Simulation summary

Zn₃LaP₃ (P6₃/m, No. 176) by r2SCAN -> distance to the next valence band 0.42 eV
Sn₂CaAs₂ (R3̄m, No. 166) by r2SCAN+rVV10 -> mean Bader charge (Ca) 1.43 e, mean Bader charge (Sn) 0.54 e, mean Bader charge (As) -1.25 e
Cs3Pb2PaS6 (C2/m) by r2SCAN+rVV10 -> volume 31 Å³ per atom
YbEu₂SbO₆ (P2₁/c, No. 14) by HSE06 -> computed least direct gap 0.98 eV